Calculated properties

CaP (P-6m2); r²SCAN (remark: signs depend on the cell's orientation); linear electro-optic coefficient r22: 1.22 pm/V
CaAs2S4 (P1); r2SCAN and r2SCAN+rVV10 (remark: signs depend on the cell's orientation); linear electro-optic coefficient r52: 1.09 pm/V; linear electro-optic coefficient r62: 0.75 pm/V; linear electro-optic coefficient r43: -0.74 pm/V; linear electro-optic coefficient r61: 0.68 pm/V; linear electro-optic coefficient r63: 0.61 pm/V; linear electro-optic coefficient r41: 0.15 pm/V